| crystal | symmetry | case | theory | result |
|---|---|---|---|---|
| Li3In3SiTe4Se4 | Pc, no. 7 | - | r²SCAN+rVV10 | density 4.54 g/cm³; energy above competing phases 38 meV/atom; cohesive energy 3.30 eV/atom |
| InGaO3 | Pnma, no. 62 | - | LDA | density 7.54 g/cm³; energy above competing phases 46 meV/atom |
| Ti2W2B4C3 | R-3m, no. 166 | - | r2SCAN | density 8.82 g/cm³; cohesive energy 7.15 eV/atom; states at Fermi level 0.04 per eV per atom |
| Co2CN | P-6m2, no. 187 | - | PBEsol | density 7.61 g/cm³; energy above competing phases 561 meV/atom; states at Fermi level 0.89 per eV per atom |
| LaNi2Ir3 | P6/mmm | - | PBEsol | density 14.48 g/cm³; energy above competing phases -17 meV/atom; states at Fermi level 0.83 per eV per atom |
| Pb8BiNb5Se19 | Amm2, no. 38 | spin-unpolarized | r²SCAN+rVV10 | density 7.60 g/cm³; cohesive energy 4.20 eV/atom; states at Fermi level 0.412 per eV per atom |
| GdZr6TaO16 | I-4m2, no. 119 | - | r2SCAN | density 6.90 g/cm³; energy above competing phases 50 meV/atom; cohesive energy 7.43 eV/atom |
| TlO(OH) | R3m, no. 160 | - | r²SCAN+rVV10 | density 8.02 g/cm³; energy above competing phases 45 meV/atom; cohesive energy 3.49 eV/atom |
| La3YS6 | P21/m | - | r²SCAN+rVV10 | density 4.82 g/cm³; energy above competing phases 5 meV/atom; cohesive energy 6.06 eV/atom |
| BaLa3Sb2Te2 | P4/mmm, no. 123 | - | r²SCAN+rVV10 | density 6.03 g/cm³; energy above competing phases 70 meV/atom; cohesive energy 4.90 eV/atom; states at Fermi level 0.31 per eV per atom |
| ScV2O4 | R3m, no. 160 | - | r2SCAN | density 4.44 g/cm³; cohesive energy 6.48 eV/atom |
| Hf8Cd2Al2N5 | P-3m1, no. 164 | - | r2SCAN | density 11.14 g/cm³; energy above competing phases 106 meV/atom; cohesive energy 6.11 eV/atom; states at Fermi level 0.37 per eV per atom |
| ordered Ba0.5Ca0.5H2 | Pnma, no. 62 | - | r2SCAN | density 3.40 g/cm³; energy above competing phases 81 meV/atom; cohesive energy 2.82 eV/atom |
| Ni5Pt3 | P3m1, no. 156 | - | PBEsol | density 14.74 g/cm³; energy above competing phases 52 meV/atom; states at Fermi level 1.61 per eV per atom |
| In2Ti4N3 | R-3m, no. 166 | - | r2SCAN | density 6.50 g/cm³; energy above competing phases 31 meV/atom; cohesive energy 5.59 eV/atom; states at Fermi level 0.37 per eV per atom |
| Li2BeMo2Si3N8 | P63/mmc, no. 194 | - | r²SCAN+rVV10 | density 4.69 g/cm³; energy above competing phases -5 meV/atom; cohesive energy 5.69 eV/atom |